We ran r2SCAN on an In atom (neighbours O at 2.08, 2.12, 2.13, 2.33 and 2.38 Å; H at 1.93 Å; nearest metal In at 3.12 Å; 1.93 Å from the defect) at an O vacancy holding one H (charge +1; as H on metal; the missing O was bonded to 3 In and 1 Ga; nearest metals In at 2.1 Å, In at 2.3 Å, In at 2.3 Å, Ga at 2.4 Å and Ga at 3.7 Å) in amorphous mixed oxide of indium, gallium and zinc in the atomic proportions 3:2:1 (remark: not checked against measurements; a learned potential made the glass; without the cell's charged background, about 0.2 eV higher per unit of positive charge; with the core hole its sign may differ) and found that its initial-state indium 1s core-electron binding energy minus its mean value in the film without defects is 0.27 eV and its initial-state In 1s core-level shift (CLS) from the same atom's binding energy in the pristine structure is 0.33 eV. When an In atom (bonded to 5 O; 3.56 Å from the defect) at an O vacancy (charge 0; the missing O was bonded to 1 In and 2 Ga; nearest metals Ga at 1.5 Å, In at 1.8 Å, Ga at 2.3 Å, Ga at 3.2 Å and Ga at 3.4 Å) in In-Ga-O in the amorphous phase (In:Ga at. ratio 1:5) is calculated with r2SCAN (remark: not checked against measurements; a learned potential made the glass; with the core hole its sign may differ), the initial-state indium 1s core-electron binding energy minus its mean value in the film without defects is 0.16 eV and the initial-state In 1s core-level shift (CLS) from the same atom's binding energy in the pristine structure is -0.25 eV. We ran r2SCAN on an In atom (bonded to 6 O; 2.48 Å from the defect) at interstitial H (charge +1; as a hydroxyl; nearest metals Ga at 2.4 Å, In at 2.5 Å, Ga at 2.5 Å, Ga at 2.8 Å and Ga at 3.0 Å) in amorphous mixed oxide of indium, gallium and zinc in the atomic proportions 2:3:1 (remark: not checked against measurements; a learned potential made the glass; includes a lasting rearrangement of the glass; without the cell's charged background, about 0.2 eV higher per unit of positive charge; with the core hole its sign may differ) and found that its initial-state indium 1s core-electron binding energy minus its mean value in the film without defects is 0.45 eV and its initial-state In 1s core-level shift (CLS) from the same atom's binding energy in the pristine structure is 0.33 eV. When an In atom (bonded to 5 O; to 6 O without the defect; 2.79 Å from the defect) at an O vacancy with one H 2.1 Å away (charge -1; as H on metal; the missing O was bonded to 3 In and 1 Zn; the metals nearest to the vacant site are In at 1.6 Å, In at 1.8 Å, Zn at 2.4 Å, In at 2.8 Å and In at 3.5 Å) in amorphous mixed oxide of indium, gallium and zinc in the atomic proportions 10:1:1 is calculated with r2SCAN (remark: not checked against measurements; a learned potential made the glass; it may ionize in a larger cell; metals trap two of the electrons, and in HSE06 such forms are almost never as stable as charge +1; without the cell's charged background, about 0.2 eV higher per unit of positive charge; with the core hole its sign may differ), the initial-state indium 1s core-electron binding energy minus its mean value in the film without defects is -0.01 eV and the initial-state In 1s core-level shift (CLS) from the same atom's binding energy in the pristine structure is 0.15 eV.